First-principles data

polar orthorhombic HfO2 (Pca2_1, orthorhombic), Sn at the Hf position
functional: r2SCAN
shortest Sn–O bond length, q = -2: 2.18 angstrom
off-center displacement of Sn (charge state -2): 0.14 angstrom

PbZrO3 (Pbam, orthorhombic), Sn at the Pb position, Wyckoff site 4g, coordinated by 4 O atoms, average bond length 2.50 Å
functional: HSE06
shortest Sn–O bond length, q = +2: 1.97 angstrom
off-center displacement of Sn (charge state +2): 0.54 angstrom
shortest Sn–O bond length, q = 0: 2.19 angstrom
off-center displacement of Sn (charge state 0): 0.21 angstrom
shortest Sn–O bond length, q = -2: 2.18 angstrom
off-center displacement of Sn (charge state -2): 0.26 angstrom

hexagonal La2O3, Sn at the La position
functional: DD-RSH-CAM
shortest Sn–O bond length, q = +1: 2.10 angstrom
off-center displacement of Sn (charge state +1): 0.25 angstrom
shortest Sn–O bond length, q = -1: 2.14 angstrom
off-center displacement of Sn (charge state -1): 0.17 angstrom

YAG (Y3Al5O12), Sn at the Y position
functional: HSE06
shortest Sn–O bond length, q = +1: 2.15 angstrom
off-center displacement of Sn (charge state +1): 0.00 angstrom

ferroelectric LiNbO3, Sn at the Nb position
functional: HSE06
shortest Sn–O bond length, q = +3: 1.92 angstrom
off-center displacement of Sn (charge state +3): 0.32 angstrom
shortest Sn–O bond length, q = -1: 2.01 angstrom
off-center displacement of Sn (charge state -1): 0.08 angstrom

hafnon (HfSiO4), Sn at the Hf position
functional: DD-RSH-CAM
remark: this charge state isn't settled
shortest Sn–O bond length, q = +2: 2.00 angstrom
off-center displacement of Sn (charge state +2): 0.28 angstrom
shortest Sn–O bond length, q = +1: 2.03 angstrom
off-center displacement of Sn (charge state +1): 0.19 angstrom
shortest Sn–O bond length, q = 0: 2.10 angstrom
off-center displacement of Sn (charge state 0): 0.00 angstrom

tetragonal PbTiO3 (P4mm, tetragonal), Sn at the Ti position
functional: r2SCAN
shortest Sn–O bond length, q = 0: 1.97 angstrom
off-center displacement of Sn (charge state 0): 0.05 angstrom

bixbyite Sc2O3, Sn at the Sc position, substitutional site 8a, coordination number 6 with O ligands, mean bond length at the site 2.12 Å
functional: DD-RSH-CAM
shortest Sn–O bond length, q = +1: 2.06 angstrom
off-center displacement of Sn (charge state +1): 0.00 angstrom
shortest Sn–O bond length, q = -1: 2.29 angstrom
off-center displacement of Sn (charge state -1): 0.23 angstrom

anatase TiO2 (I41/amd), Sn on Ti's site
functional: HSE06
shortest Sn–O bond length, q = +2: 1.97 angstrom
off-center displacement of Sn (charge state +2): 0.11 angstrom
shortest Sn–O bond length, q = 0: 2.02 angstrom
off-center displacement of Sn (charge state 0): 0.01 angstrom

rhombohedral LaAlO3, Sn at the La position
functional: HSE06
shortest Sn–O bond length, q = +1: 2.12 angstrom
off-center displacement of Sn (charge state +1): 0.55 angstrom
shortest Sn–O bond length, q = -1: 2.55 angstrom
off-center displacement of Sn (charge state -1): 0.03 angstrom

ZrO2 (P42/nmc), Sn on Zr's site
functional: DD-RSH-CAM
remark: this charge state isn't settled
shortest Sn–O bond length, q = +2: 1.98 angstrom
off-center displacement of Sn (charge state +2): 0.06 angstrom
shortest Sn–O bond length, q = 0: 1.99 angstrom
off-center displacement of Sn (charge state 0): 0.01 angstrom
shortest Sn–O bond length, q = -2: 2.35 angstrom
off-center displacement of Sn (charge state -2): 0.00 angstrom

ZnInGaO4 (R3m, rhombohedral), Sn at the Ga position
functional: r2SCAN
shortest Sn–O bond length, q = +1: 1.99 angstrom
off-center displacement of Sn (charge state +1): 0.01 angstrom